1. TlCu3S2 (C2/m): DFT (r2SCAN) density 7.07 g/cm³, energy above competing phases 9 meV/atom, cohesive energy 3.57 eV/atom
2. orthorhombic Y<sub>2</sub>TiO<sub>5</sub>: DFT (r2SCAN) density 4.74 g/cm³, energy above competing phases -20 meV/atom, cohesive energy 7.13 eV/atom
3. Ta2MoOs (F-43m): DFT (r2SCAN) density 16.62 g/cm³, energy above competing phases 311 meV/atom, cohesive energy 7.56 eV/atom, states at Fermi level 0.82 per eV per atom
4. LiC<sub>3</sub>H<sub>2</sub>N<sub>7</sub>·H<sub>2</sub>O (P-1): r2SCAN+rVV10 density 1.74 g/cm³, energy above competing phases 234 meV/atom, cohesive energy 4.62 eV/atom
5. strontium tellurite (P2<sub>1</sub>/c): DFT (r2SCAN) density 5.09 g/cm³, energy above competing phases -11 meV/atom, cohesive energy 4.62 eV/atom; vs experimental value: SrTeO3 (phase not stated): density = 4.82 g/cm³
6. sodium yttrium oxide (C2/c): DFT (r2SCAN) density 4.40 g/cm³, energy above competing phases -126 meV/atom, cohesive energy 5.77 eV/atom
7. Ni<sub>5</sub>Pd<sub>12</sub>Zn (Cmmm): DFT (r2SCAN) density 10.95 g/cm³, energy above competing phases 8 meV/atom, cohesive energy 4.20 eV/atom, states at Fermi level 0.67 per eV per atom
8. CuCd<sub>2</sub>AlTe<sub>4</sub> (I-42m): r2SCAN+rVV10 density 5.60 g/cm³, energy above competing phases 14 meV/atom, cohesive energy 3.01 eV/atom
9. SrZn(CO<sub>3</sub>)<sub>2</sub> (R-3): DFT (r2SCAN) density 3.92 g/cm³, energy above competing phases 23 meV/atom, cohesive energy 5.55 eV/atom
10. Ti<sub>3</sub>V<sub>2</sub>Si<sub>3</sub> (P6<sub>3</sub>/mcm): DFT (r2SCAN) density 4.79 g/cm³, energy above competing phases -33 meV/atom, states at Fermi level 0.44 per eV per atom
11. HAsO3 (P21/c): r2SCAN+rVV10 density 3.55 g/cm³, energy above competing phases 35 meV/atom, cohesive energy 3.97 eV/atom
12. Ca<sub>2</sub>Hf<sub>3</sub>O<sub>8</sub> (C2/m): DFT (r2SCAN) density 6.75 g/cm³, energy above competing phases 62 meV/atom, cohesive energy 7.16 eV/atom
13. C14 Laves phase ScRe<sub>2</sub>: DFT (r2SCAN) density 13.48 g/cm³, energy above competing phases -175 meV/atom, cohesive energy 6.75 eV/atom, states at Fermi level 0.66 per eV per atom
14. FeBe<sub>3</sub> (I4/mmm), non-spin-polarized: DFT (r2SCAN) density 4.21 g/cm³, cohesive energy 4.08 eV/atom
15. chalcopyrite cadmium tin arsenide (I-42d): DFT (r2SCAN) density 5.58 g/cm³, energy above competing phases -63 meV/atom, cohesive energy 2.72 eV/atom; vs experimental value: density = 5.72 g/cm³ (chalcopyrite)
16. antifluorite silver(I) telluride (Fm-3m): DFT (r2SCAN) density 7.60 g/cm³, energy above competing phases 52 meV/atom, cohesive energy 2.72 eV/atom; vs experimental value: density = 7.98 g/cm³ (isometric high-temperature form, face-centered, above 149.5 C, X-ray cell); Ag2Te (P21/c): cohesive energy = 2.82 eV per atom (heats of formation)
17. UCo<sub>5</sub> (R-3m), non-spin-polarized: DFT (r2SCAN) density 12.11 g/cm³, cohesive energy 4.61 eV/atom, states at Fermi level 1.57 per eV per atom
18. O1-NiO2 (P-3m1): r2SCAN+U+rVV10 density 5.21 g/cm³, energy above competing phases 156 meV/atom
19. CaBeSi<sub>2</sub>Sb<sub>4</sub> (I-4): DFT (r2SCAN) density 4.15 g/cm³, energy above competing phases 288 meV/atom, cohesive energy 3.16 eV/atom
20. SrMnSnS<sub>4</sub> (Fdd2): r2SCAN+rVV10 density 3.70 g/cm³, energy above competing phases 20 meV/atom, cohesive energy 4.28 eV/atom
21. Mn<sub>2</sub>O(BO<sub>3</sub>) (P2<sub>1</sub>/c): r2SCAN+U density 4.25 g/cm³, energy above competing phases -9 meV/atom
22. 2H-barium nickelate: DFT (r2SCAN) density 6.13 g/cm³, energy above competing phases -106 meV/atom, cohesive energy 5.00 eV/atom
23. Os<sub>2</sub>Al<sub>3</sub> (I4/mmm): DFT (r2SCAN) density 11.21 g/cm³, energy above competing phases 12 meV/atom, cohesive energy 5.96 eV/atom, states at Fermi level 0.29 per eV per atom
24. CuMgInTe<sub>3</sub> (Cm): DFT (r2SCAN) density 5.14 g/cm³, energy above competing phases 25 meV/atom, cohesive energy 3.04 eV/atom